{"formula": "V2GaC MAX phase", "xc": "PBEsol, Reuss's bound at 300 K", "PBEsol-calculated K_Reuss at 300 K [GPa]": 184}